low-density a-InGaZnO4 (ρ = 5.53 g/cm³), H atom (neighbours Ga at 1.66 Å (which has 3 O), Zn at 1.83 Å (3 O); nearest O at 2.65 and 2.75 Å) at an O vacancy holding one H (charge 0; as H on metal; the missing O was bonded to 1 In, 1 Ga and 1 Zn; nearest metals Ga at 1.7 Å, Zn at 2.2 Å, In at 2.6 Å, Zn at 3.1 Å and Zn at 3.5 Å) | HSE06 on r2SCAN geometries (remark: a learned potential made the glass; this form is never the stable one in HSE06) | s-orbital spin population in the atom's PAW sphere: 0.005 electrons
amorphous mixed oxide of indium, gallium and zinc in the atomic proportions 1:3:6, O atom (neighbours Ga at 1.86 Å (which has 4 O), Ga at 1.87 Å (3 O), Zn at 1.96 Å (5 O); 3.31 Å from the defect) at an O vacancy holding one H (charge 0; as H on metal; the missing O was bonded to 1 In, 1 Ga and 1 Zn; nearest metals Ga at 2.1 Å, Zn at 2.2 Å, In at 2.2 Å, Zn at 3.3 Å and Zn at 3.5 Å) | r2SCAN (remark: a learned potential made the glass; it may ionize in a larger cell; this form is never the stable one in HSE06) | s-orbital spin population in the atom's PAW sphere: 0.009 electrons | on-site p spin magnetisation within the PAW radius: 0.038 electrons
amorphous Ga-Zn oxide (Ga:Zn = 1:5), H atom (neighbours Zn at 1.65 Å (which has 2 O), Zn at 1.79 Å (3 O); nearest O at 2.67 and 2.68 Å) at an O vacancy holding one H (charge 0; as H on metal; the missing O was bonded to 1 Ga and 3 Zn; nearest metals Zn at 1.6 Å, Ga at 1.9 Å, Zn at 2.3 Å, Zn at 2.3 Å and Ga at 3.2 Å) | r2SCAN (remark: a learned potential made the glass; it may ionize in a larger cell; this form is never the stable one in HSE06) | s-orbital spin population in the atom's PAW sphere: 0.052 electrons
a-GaZnO (Ga:Zn = 2:1), Zn atom (neighbours O at 1.95, 1.99 and 2.01 Å; H at 1.76 Å; nearest metal Ga at 3.00 Å; 1.76 Å from the defect) at an O vacancy holding one H (charge 0; as H on metal; the missing O was bonded to 2 Ga and 1 Zn; nearest metals Ga at 1.8 Å, Zn at 2.0 Å, Ga at 2.4 Å, Ga at 2.6 Å and Zn at 3.2 Å) | LAK on r2SCAN geometries (remark: a learned potential made the glass; it may ionize in a larger cell; this form is never the stable one in HSE06) | s-orbital spin population in the atom's PAW sphere: 0.015 electrons | on-site p spin magnetisation within the PAW radius: 0.018 electrons | d-projected spin population within the atomic PAW sphere: 0.006 electrons
amorphous In-Ga-Zn oxide (In:Ga:Zn = 1:1:2), Ga atom (neighbours O at 1.81, 1.83 and 1.83 Å; nearest metal Zn at 2.91 Å; 1.77 Å from the defect) with the most spin in its sphere at an O vacancy with one H 4.0 Å away (charge 0; as H on metal; the missing O was bonded to 2 In and 2 Zn; the metals nearest to the vacant site are Ga at 1.8 Å, In at 2.0 Å, Zn at 2.1 Å, Zn at 2.8 Å and Zn at 3.3 Å) | HSE06 on r2SCAN geometries (remark: a learned potential made the glass; this form is never the stable one in HSE06) | s-orbital spin population in the atom's PAW sphere: 0.045 electrons | on-site p spin magnetisation within the PAW radius: 0.075 electrons | d-projected spin population within the atomic PAW sphere: 0.018 electrons
a-InGaO (In:Ga = 1:1), O atom (neighbours Ga at 2.01 Å (which has 5 O), Ga at 2.02 Å (5 O), In at 2.22 Å (6 O), In at 2.25 Å (4 O); 4.38 Å from the defect) at an O vacancy holding one H (charge 0; as H on metal; the missing O was bonded to 1 In and 2 Ga; nearest metals In at 2.1 Å, Ga at 2.1 Å, Ga at 2.2 Å, Ga at 3.1 Å and In at 3.4 Å) | HSE06 on r2SCAN geometries (remark: a learned potential made the glass; this form is never the stable one in HSE06) | s-orbital spin population in the atom's PAW sphere: 0.005 electrons | on-site p spin magnetisation within the PAW radius: 0.052 electrons
amorphous mixed oxide of indium, gallium and zinc in the atomic proportions 2:1:1, In atom (neighbours O at 2.03, 2.13, 2.14, 2.17 and 2.23 Å; nearest metal Ga at 3.10 Å; 4.31 Å from the defect) at an O vacancy with one H 3.2 Å away (charge 0; as H on metal; the missing O was bonded to 2 Ga and 1 Zn; the metals nearest to the vacant site are Ga at 1.8 Å, In at 1.9 Å, Zn at 1.9 Å, Ga at 3.2 Å and Ga at 3.3 Å) | HSE06 on r2SCAN geometries (remark: a learned potential made the glass; this form is never the stable one in HSE06) | s-orbital spin population in the atom's PAW sphere: 0.002 electrons | on-site p spin magnetisation within the PAW radius: 0.001 electrons | d-projected spin population within the atomic PAW sphere: 0.000 electrons
a-GaZnO (Ga:Zn = 5:1), Ga atom (neighbours O at 1.83, 1.85 and 1.87 Å; H at 1.61 Å; nearest metal Ga at 3.09 Å; 1.61 Å from the defect) at an O vacancy holding one H (charge 0; as H on metal; the missing O was bonded to 3 Ga; nearest metals Ga at 2.0 Å, Ga at 2.0 Å, Ga at 2.1 Å, Ga at 3.2 Å and Ga at 3.4 Å) | LAK on r2SCAN geometries (remark: a learned potential made the glass; it may ionize in a larger cell; this form is never the stable one in HSE06) | s-orbital spin population in the atom's PAW sphere: 0.013 electrons | on-site p spin magnetisation within the PAW radius: 0.013 electrons | d-projected spin population within the atomic PAW sphere: 0.002 electrons
amorphous mixed oxide of indium, gallium and zinc in the atomic proportions 1:1:4, H atom (neighbours Zn at 1.71 Å (which has 3 O), Zn at 1.75 Å (3 O), In at 2.30 Å (2 O); nearest O at 2.82 and 2.95 Å) at an O vacancy holding one H (charge 0; as H on metal; the missing O was bonded to 1 In and 2 Zn; nearest metals Zn at 1.8 Å, Zn at 1.9 Å, In at 2.5 Å, Zn at 2.8 Å and In at 3.0 Å) | r2SCAN (remark: a learned potential made the glass; this form is never the stable one in HSE06) | s-orbital spin population in the atom's PAW sphere: 0.024 electrons
a-InGaO (In:Ga = 1:2), Ga atom (neighbours O at 1.81, 1.84, 1.86 and 1.87 Å; nearest metal Ga at 2.93 Å; 7.22 Å from the defect) at an O vacancy holding one H (charge 0; as H on metal; the missing O was bonded to 4 Ga; nearest metals Ga at 1.7 Å, Ga at 2.0 Å, Ga at 2.1 Å, Ga at 2.1 Å and Ga at 3.3 Å) | HSE06 on r2SCAN geometries (remark: a learned potential made the glass; this form is never the stable one in HSE06) | s-orbital spin population in the atom's PAW sphere: 0.003 electrons | on-site p spin magnetisation within the PAW radius: 0.003 electrons | d-projected spin population within the atomic PAW sphere: 0.001 electrons
amorphous mixed oxide of indium, gallium and zinc in the atomic proportions 2:3:1, Ga atom (neighbours O at 1.86, 1.89, 1.93 and 2.17 Å; H at 1.65 Å; nearest metal Ga at 3.16 Å; 1.65 Å from the defect) at an O vacancy holding one H (charge 0; as H on metal; the missing O was bonded to 2 In and 2 Ga; nearest metals Ga at 2.0 Å, Ga at 2.0 Å, In at 2.5 Å, In at 2.5 Å and In at 3.5 Å) | LAK on r2SCAN geometries (remark: a learned potential made the glass; this form is never the stable one in HSE06) | s-orbital spin population in the atom's PAW sphere: 0.016 electrons | on-site p spin magnetisation within the PAW radius: 0.020 electrons | d-projected spin population within the atomic PAW sphere: 0.003 electrons
amorphous mixed oxide of indium, gallium and zinc in the atomic proportions 1:4:1, H atom (neighbours Ga at 1.82 Å (which has 4 O), Ga at 1.85 Å (5 O); nearest O at 2.64 and 2.69 Å) at an O vacancy holding one H (charge 0; as H on metal; the missing O was bonded to 2 Ga; nearest metals Ga at 1.7 Å, Ga at 2.1 Å, Ga at 2.7 Å, Zn at 2.8 Å and Zn at 3.1 Å) | r2SCAN (remark: a learned potential made the glass; it may ionize in a larger cell; this form is never the stable one in HSE06) | s-orbital spin population in the atom's PAW sphere: 0.035 electrons